[DFT (LDA)] HfZr2TiO8 [Pm], -0.5% uniaxial strain along [001]: mean atomic volume = 19.3 Å³/atom
[DFT-PBE] Pb5SnS4Se2 [C2/m], -3% uniaxial strain along [010]: longest Pb–X distance (X = first-shell neighbor) = 3.080 angstrom, ⟨ε_⊥⟩ = 0.925 %
[PET-OMAD-S (machine-learned potential)] SnSe, sheet: mean in-plane stiffness (2D Young's modulus) = 24.00 N/m
[MACE-MPA-0 (machine-learned potential)] orthorhombic KLaO₆Ti₂ [#38], +2% uniaxial strain parallel to [100]: mean atomic volume = 12.3 Å³/atom
[DFT-PBEsol] tetragonal HfMg₂O₆Zr [#87]: formation energy per atom = -2.92 eV atom⁻¹
[DFT-PBE] cubic CaHg₅ [#216], fixed CaGa₅ cell (remark: doubtful): total DOS at the Fermi energy = 0.366 states/eV per atom
[DFT-PBE] Be3HgO4 [I-42m]: VRH shear modulus G = 75.32 GPa, VRH-averaged elastic modulus E = 195.9 GPa, elastic constant C11 = 250.8 GPa, elastic constant C12 = 132.6 GPa, elastic constant C13 = 126.8 GPa
[DFT (LDA)] trigonal Al₂CuGeTe₅ [#156]: mean atomic volume = 24.1 Å³/atom
[hybrid DFT (HSE06)] B2NAs [P-4m2], +1% biaxial strain in the (110) plane: calculated direct band gap = 0.891 eV
[MACE-MPA-0 (machine-learned potential)] orthorhombic AsPSnZn [#24], -3% (001) biaxial strain: mean atomic volume = 24.1 Å³/atom
[optB86b-vdW] orthorhombic Ca₂GeO₆Zr [#38] (remark: doubtful: it includes the strain energy of another functional's geometry): formation energy per atom = -2.90 eV atom⁻¹
[DFT-PBE] monoclinic IrPtSi₄Ti₂ [#6], +1% uniaxial strain parallel to [010]: mean atomic volume = 14.7 Å³/atom